Calculated properties

With ωB97M-V//ωB97X-D3(BJ), we obtain for SnCl$_4$ + Zn(C$_2$H$_5$)$_2$ → Sn(C$_2$H$_5$)Cl$_3$ + Zn(C$_2$H$_5$)Cl (gas-phase ligand exchange) (remark: not checked against measurements) an enthalpy of reaction at 298 K of -105.7 kJ/mol, a Gibbs free energy of reaction at 100 °C and 1 bar of -110.1 kJ/mol, a Gibbs free energy of reaction at 200 °C and 1 bar of -111.2 kJ/mol, a Gibbs free energy of reaction at 300 °C and 1 bar of -112.2 kJ/mol and a Gibbs free energy of reaction at 400 °C and 1 bar of -113.2 kJ/mol.
Calculations on the gas-phase reaction As(OMe)3 + H2O → As(OH)(OMe)2 + MeOH with CCSD(T)//PBE0-D3(BJ) (remark: not checked against measurements) yield a reaction enthalpy at 298 K of 3.0 kJ/mol.
With CCSD(T)//ωB97X-D3(BJ), we obtain for IrF$_6$ + Si$_2$H$_6$ → IrHF$_5$ + SiH$_3$SiH$_2$F (gas-phase ligand exchange) (remark: not checked against measurements; strong spin-orbit coupling is left out) an enthalpy of reaction at 298 K of -138.0 kJ/mol.
Calculations on the gas-phase reaction TiCp(NMe2)3 + HF → TiF(NMe2)3 + CpH with ωB97M-V//PBE0-D3(BJ) (remark: not checked against measurements) yield a reaction enthalpy at 298 K of -59.9 kJ/mol, a ΔG (298 K, 1 bar) of -75 kJ/mol, a ΔG (500 K, 1 bar) of -84 kJ/mol and a ΔG (700 K, 1 bar) of -92 kJ/mol.
Calculations on SiCl(CH$_3$)$_3$ + AlH$_3$ → SiHCl(CH$_3$)$_2$ + AlH$_2$(CH$_3$) (gas-phase ligand exchange) with PBE0-D3(BJ)//ωB97X-D3(BJ) (remark: not checked against measurements) yield an enthalpy of reaction at 298 K of 7.8 kJ/mol.
With rev-vdW-DF2//PBE0-D3(BJ), we obtain for the gas-phase reaction SiHCl3 → SiCl3 + H (remark: not checked against measurements) a reaction enthalpy at 298 K of 367.6 kJ/mol.
With r²SCAN-D4//ωB97X-D3(BJ), we obtain for the gas-phase protolysis TaCl5 + HI → TaCl4I + HCl (remark: the same calculation in ωB97M-V missed its lab check on transition metals' reaction enthalpies) an enthalpy of reaction at 298 K of 16.3 kJ/mol.
Calculations on the gas-phase oxidative addition Ru(PhEt) + SiH2Cl2 → RuH(SiHCl2)(PhEt) (PhEt: ethylbenzene) with r²SCAN-D4//ωB97X-D3(BJ) (ωB97X-V for some structures) (remark: the same calculation in ωB97M-V missed its lab check on transition metals' reaction enthalpies) yield an enthalpy of reaction at 298 K of -275.6 kJ/mol.
Calculations on the gas-phase insertion reaction of SiCl$_2$ with SiH$_2$Cl$_2$ giving SiHCl$_2$SiHCl$_2$ with ωB97M-V//ωB97X-D3(BJ) yield an enthalpy of reaction at 298 K of -120.3 kJ/mol, a Gibbs free energy of reaction at 100 °C and 1 bar of -57.0 kJ/mol, a Gibbs free energy of reaction at 200 °C and 1 bar of -39.3 kJ/mol, a Gibbs free energy of reaction at 300 °C and 1 bar of -21.6 kJ/mol and a Gibbs free energy of reaction at 400 °C and 1 bar of -4.0 kJ/mol.
With CCSD(T)//PBE0-D3(BJ), we obtain for the gas-phase reaction SbH2(SiMe3) → SbH + SiHMe3 (remark: not checked against measurements) a reaction enthalpy at 298 K of 118.5 kJ/mol.
Calculations on the ligand redistribution RuCl2(CO)3(g) + AlH3(g) → RuHCl(CO)3(g) + AlH2Cl(g) with PW6B95-D3(BJ)//ωB97X-D3(BJ) (remark: not checked against measurements) yield an enthalpy of reaction at 298 K of -147.3 kJ/mol.
With r²SCAN-D4//ωB97X-D3(BJ), we obtain for the gas-phase formation of Ni(NH$_2$NH)Cl and HCl from NiCl$_2$ and N$_2$H$_4$ by protonolysis (remark: the same calculation in ωB97M-V missed its lab check on transition metals' reaction enthalpies; a ground state's spin is unsure) an enthalpy of reaction at 298 K of 39.3 kJ/mol.
With r²SCAN-D4//PBE0-D3(BJ), we obtain for the gas-phase reaction GaEt3 + NH3 → GaEt2(NH2) + C2H6 (remark: not checked against measurements) a reaction enthalpy at 298 K of -73.7 kJ/mol.
Calculations on the gas-phase reaction SiH3OCH(CH2N(CH3)2)(CH3) → Hdmap + SiH2 (Hdmap: 1-dimethylamino-2-propanol) with ωB97M-V//PBE0-D3(BJ) in PySCF (remark: not checked against measurements) yield a reaction enthalpy at 298 K of 311.9 kJ/mol.
Calculations on the gas-phase oxidative addition Ru(PhEt) + H2 → RuH2(PhEt) (PhEt: ethylbenzene) with r²SCAN-D4//ωB97X-D3(BJ) (ωB97X-V for some structures) (remark: the same calculation in ωB97M-V missed its lab check on transition metals' reaction enthalpies) yield an enthalpy of reaction at 298 K of -154.8 kJ/mol.
With r²SCAN-D4//PBE0-D3(BJ), we obtain for the gas-phase reaction W((CH3)3CN)2(N(CH3)2)2 → W((CH3)3CN)(N(CH3)2)2 + (CH3)3CN (remark: not checked against measurements; a species has a lower, rearranged form) a reaction enthalpy at 298 K of 515.4 kJ/mol.
Calculations on the gas-phase reaction CH2CHCHCCCH2 → CH2CCHCCCH2 + H with r²SCAN+rVV10//PBE0-D3(BJ) (remark: not checked against measurements) yield a reaction enthalpy at 298 K of 363.8 kJ/mol.
Calculations on the gas-phase reaction Ru(EtCp)2 + Si(NH2)4 → Ru(NHSi(NH2)3)(EtCp) + EtCpH (second reactant: a molecular model of an amino group; surface modeled: silicon nitride; EtCpH: 1-ethylcyclopentadiene) with PBE0-D3(BJ)//ωB97X-D3(BJ) (remark: not checked against measurements; the new group bends back onto the metal, which a surface may not allow) yield an enthalpy of reaction at 298 K of 205.5 kJ/mol.
With ωB97M(2)//PBE0-D3(BJ), we obtain for the gas-phase reaction cyclo[CH2CH2CH2CHCH] → CpH + H2 (remark: not checked against measurements) a reaction enthalpy at 298 K of 104.5 kJ/mol.
Calculations on the gas-phase reaction Nb((CH3)3CN)(N(CH3)2)3 → NbH((CH3)3CN)(N(CH3)2)2 + CH3NCH2 with ωB97M(2)//PBE0-D3(BJ) (remark: not checked against measurements) yield a reaction enthalpy at 298 K of 178.2 kJ/mol.
With PBE0-D3(BJ), we obtain for the gas-phase reaction Se(OiPr)2 + H2O → Se(OH)(OiPr) + iPrOH (remark: not checked against measurements) a reaction enthalpy at 298 K of 15.7 kJ/mol and a reaction entropy at 298 K and 1 bar of 42 J/(mol K).
With PW6B95-D3(BJ)//ωB97X-D3(BJ), we obtain for PtF$_6$ + Al(CH$_3$)$_3$ → Pt(CH$_3$)F$_5$ + Al(CH$_3$)$_2$F (gas-phase ligand exchange) (remark: not checked against measurements; a species has a lower, rearranged form; strong spin-orbit coupling is left out; a species is a high-lying triplet, not what would really form) an enthalpy of reaction at 298 K of -307.1 kJ/mol.
With ωB97M-V//ωB97X-D3(BJ), we obtain for the bimolecular gas-phase abstraction step H + SiF$_4$ → SiF$_3$ + HF an enthalpy of reaction at 298 K of 123.1 kJ/mol, a Gibbs free energy of reaction at 100 °C and 1 bar of 101.4 kJ/mol, a Gibbs free energy of reaction at 200 °C and 1 bar of 95.8 kJ/mol, a Gibbs free energy of reaction at 300 °C and 1 bar of 90.4 kJ/mol and a Gibbs free energy of reaction at 400 °C and 1 bar of 85.2 kJ/mol.
With r²SCAN-D4//PBE0-D3(BJ), we obtain for the gas-phase reaction SiHF3 → SiF3 + H (remark: not checked against measurements) a reaction enthalpy at 298 K of 398.3 kJ/mol.